Computed values

r2SCAN predicts that tetragonal La₆Mg₂CoN (I4/m, No. 87) has a CIELAB lightness L* of 79, a colour parameter a* of -4, a CIELAB yellow-blue coordinate b* of 7 and a colour coordinate C* (CIELAB) of 8.
r2SCAN+rVV10 predicts that rhombohedral RbK₂PuI₆ (R3, No. 146) has an energy above hull (E_hull) of 55 meV atom⁻¹, an E_coh per atom of 3.07 eV/atom, a volumetric mass density of 4.01 g/cm³ and a spin-orbit-corrected formation energy per atom of -1.537 eV/atom.
HSE06 predicts that triclinic RuAs₃ (P1̄, No. 2) has a calculated minimum direct band gap of 1.56 eV and a calculated band-gap energy (incl. SOC) of 1.43 eV.
r2SCAN+rVV10 predicts that orthorhombic MgSe (Pmmn, No. 59) has an average Mg Bader charge of 1.65 e and an average Se Bader charge of -1.65 e.
HSE06 gives cubic Cu₄MnCl₆F (F4̄3m, No. 216) a calculated band gap of 0.00 eV.
r2SCAN predicts that Sr3Cu2Fe2O5Se2 (I4/mmm) has a mean local plus induced spin moment per Fe atom of 4.7 Bohr magnetons.
r2SCAN predicts that cubic Ho₆Zn₂₃ (Fm3̄m, No. 225) has a DOS at EF of 0.30 per eV per atom.
r2SCAN predicts that orthorhombic Ta₄NbRh (Cmmm, No. 65) has an average Bader volume of Ta of 16.7 Å^3, an average Bader volume of Nb of 16.2 Å^3 and an average Bader volume of Rh of 19.9 Å^3.